crystal & space group & system & theory & remark & result \\
\hline
Ca3Cu2O4Br2 & I4/mmm & neutral Ca vacancy (8-fold site), 33-atom cell & r²SCAN & - & electronic density of states near the Fermi level (within about 0.4 eV) 0.192 states/eV per atom \\
Bi2Si2O7 & C2/m & (110) surface, 16.7 Å film & HSE06 & - & ionization potential (IP) 7.0 eV \\
Y3AuZn2 & #123 & - & PET-OMat-S (machine-learned potential) & - & lowest zone-centre optic mode frequency (negative when imaginary) 60.77 1/cm \\
Hf3SnSe6Te2 & #8 & 2D form, 2L & r2SCAN+D3(BJ) & doubtful & vacuum work function 5.6 eV \\